BaSc2Se4O12 (space group P-1)
functional: HSE06
computed largest energy gap near the Fermi level: 5.639 eV
computed gap between the highest occupied and lowest unoccupied levels: 5.639 eV

HfTi5N4 (space group P-1), C substituting for N (next to 1 Hf and 5 Ti), 1 in 12
functional: GAM
near-Fermi-level density of states (DOS, window half-width ≈ 0.4 eV): 0.541 states/eV per atom

MgScS2 (space group R-3m)
functional: r²SCAN+D3(BJ)-ATM
computed bandgap: 0.0 eV

SrAg2GaS4 (space group I-42m), (100) face, 16.8 Å thick layer
functional: HISS
remark: doubtful: the cells may differ in a second way, such as a distortion that only some of them made, so their differences needn't come from the stated change
near-Fermi-level density of states (DOS, window half-width ≈ 0.2 eV): 0.313 states/eV per atom

NaCuF3 (sodium copper trifluoride) (space group Pnma)
functional: TASK
maximum local spin moment: 0.776 μB

Na2BeGeAs2 (space group P3m1), neutral As vacancy (next to 3 Ge), 54-atom cell
functional: r2SCAN
mean radial shift ⟨Δr⟩ of the defect's first neighbours (negative if inward): -0.155 Å
maximum atomic displacement in the host lattice: 0.155 Å

SrPb2Te3 (space group P-3m1), (11-20) face, 11.5 Å thick layer
functional: SOGGA
computed bandgap: 0.9 eV

Ba2ZnNSb (space group P21/m)
functional: MACE-MPA-0 (machine-learned potential)
arithmetic mean of the Voigt and Reuss shear moduli: 19.33 GPa
Hill-averaged Young's modulus: 49.22 GPa
highest Gamma-point phonon wavenumber of the calculated cell: 484.8 cm-1
ν_VRH: 0.273
polycrystalline longitudinal sound velocity: 3.366 km s⁻¹
aggregate shear-wave velocity V_S: 1.879 km s⁻¹

Y2Ni2Sn (space group P2/m)
functional: r2SCAN
near-Fermi-level density of states (DOS, window half-width ≈ 0.4 eV): 0.652 states/eV per atom

Ba2NiO4 (space group I4/mmm)
functional: PBEsol
incompressibility: 103 GPa

Sr5Mg (space group P-62m), (10-10) face, 18.2 Å thick layer
functional: HSE06
computed bandgap: 0.0 eV

VCrMnGe (space group F-43m), (110) face, 8.1 Å thick layer
functional: r²SCAN+rVV10
remark: doubtful
net magnetization: 0.9 μB per atom

Cd3O2S (space group Cc), (010) face, 11.3 Å thick layer
functional: AM05
remark: doubtful: it includes the strain energy of another functional's geometry
γ_surf: 0.6 J m⁻²

RuCuAl3 (space group I4mm), (110) face, 4.4 Å thick layer
functional: LDA
remark: doubtful: it includes the strain energy of another functional's geometry
γ_surf: 1.8 J m⁻²

Ta2MoSi2 (space group P4/mbm), (100) face, 13.1 Å thick layer
functional: HSE03
computed bandgap: 0.0 eV

K2AuAsS4 (space group P21/m), neutral antisite S on the Au sublattice, cell size N_atoms = 32
functional: r²SCAN+D3(BJ)-ATM
computed largest energy gap near the Fermi level: 0.834 eV
computed gap between the highest occupied and lowest unoccupied levels: 0.733 eV

HfCo2B2 (space group I4/mmm)
functional: r2SCAN
formation energy per atom: -0.6 eV atom⁻¹

Ni (nickel) (space group Fm-3m), substitutional Be impurity, 1 in every 27 substituted
functional: r2SCAN
substitution energy E_sub: -0.6 eV

CrNi4 (space group I4/m), (110) face, 11.7 Å thick layer
functional: SevenNet-0 (machine-learned potential)
γ_surf: 2.3 J m⁻²

CaMgIn (space group P4/nmm), (100) face, 13.3 Å thick layer
functional: PBEsol
γ_surf: 0.8 J m⁻²

Mo5Si3 (pentamolybdenum trisilicide) (space group C2/c), Ga at the Si position (next to 8 Mo and 2 Si), 1 in every 12 substituted
functional: PBEsol
substitution energy E_sub: 0.8 eV

Cs2RbTiF6 (space group I4/m), S substituting for F (6-fold site), 1 in 18
functional: r2SCAN
remark: doubtful: the run may have ended in a false, metastable or unconverged electronic or spin state
substitution energy E_sub: 2.6 eV

Mg5Y (space group R32), neutral interstitial C atom, cell size N_atoms = 24
functional: HSE06
near-Fermi-level density of states (DOS, window half-width ≈ 0.4 eV): 0.460 states/eV per atom

In6Al3GaP4As6 (space group Pm)
functional: PBEsol
hole eff. mass (directional harmonic avg.): 0.096 m_0
energy relative to the composition-weighted average of In3Ga2P2As3 and In3Al2P2As3 in their R3m forms: -1.897 meV atom⁻¹

Hf8In3GaC4 (space group Imm2)
functional: r2SCAN
cell volume per atom: 17 Å³/atom

Co2Ge3O8 (space group C2/m), (100) face, 4.8 Å thick layer
functional: PET-OMat-S (machine-learned potential)
γ_surf: 0.5 J m⁻²

YPt2Ge (space group Pnma), (110) surface, 7.6 Å film
functional: r2SCAN
γ_surf: 1.3 J m⁻²

Au8Zn2Sn (space group C2/m)
functional: SevenNet-l3i5 (machine-learned potential)
remark: without LO-TO splitting
ω_max(Γ): 145 cm-1

zinc silicate-V (space group Imma)
functional: SevenNet-0 (machine-learned potential)
formation energy per atom: -2.0 eV atom⁻¹
lab value: Zn2SiO4 (R-3): formation enthalpy -1636.7 kJ/mol, or -2.4233 eV/atom (298 K)

Si5C3 (space group P3m1), neutral C-on-Si antisite (site 5 of 5), 32-atom cell
functional: rMS-RPBEl
near-Fermi-level density of states (DOS, window half-width ≈ 0.4 eV): 0.140 states/eV per atom

Ca2Ni2Ge (space group C2/c), (100) face, 8.9 Å thick layer
functional: MVS
work function φ: 2.9 eV

pyrite-type zinc peroxide, (110) face, 3.4 Å thick layer
functional: mTASK
ionization energy: 6.0 eV